DFT results

formula & symmetry & theory & static k value \\
\hline
MgCdO2 & I-42d, #122 & r2SCAN meta-GGA & 7.7 \\